According to r2SCAN meta-GGA, the neutral point defect V_Mo (site 1 of 2) in a sheet of Mo1 Re1 S4 (supercell of 36 atoms) (remark: doubtful: a missing or small moment may come from starting with too little spin, or none) has a calculated HOMO-LUMO gap of 0.000 eV.

According to DD-RSH-CAM, the point defect As_Te (site 3 of 5) in ordered WSe₀.₇₅Te₁.₂₅ (space group P3m1) (1 of 15 replaced) has a calculated HOMO-LUMO gap of 0.000 eV.